Calculated properties

## V_O near the a-ZrO2/a-Al2O3 interface, 4.1 Å into the amorphous ZrO2 from interface 2, at a site bonded to 3 Zr
TASK results
remark: one site in one model; shallow levels aren't counted; a lower structure may be missing
lowest-formation-energy charge state with the Fermi level at the valence band edge of amorphous ZrO2: 2 e
stable charge q with the Fermi energy at the amorphous ZrO2 conduction-band edge: 0.00 e